Simulation summary

At the ωB97M-V/C-PCM//B3LYP-D4 level, the H3O⁺-assisted cleavage of the Si–N bond of Si(NH2)3-NHSiH3 (a Si3N4 model cluster) by H3PO4 in water (3 further explicit waters, etchant at 1 mol/L, its parts already together, associative path) (remark: this method missed its lab check) shows a complexation free energy at 25 °C (reactant complex minus separated reactants) of -30.1 kJ/mol, a G_rel of the 1st TS (forming Si–O bond, 25 °C, zero at separated reactants) of -22.7 kJ/mol, a ΔG of the first intermediate (adduct) vs. separated reactants at 25 °C of -98.2 kJ/mol, a G_rel of the 2nd TS (H transfer, 25 °C, reference: reactants at infinite separation) of -67.2 kJ/mol, a relative Gibbs energy of the adduct INT2 (25 °C, separated reactants as zero) of -85.1 kJ/mol and a relative Gibbs energy of the third transition state (Si-O bond formation, 25 °C, separated reactants = 0) of -65.7 kJ/mol.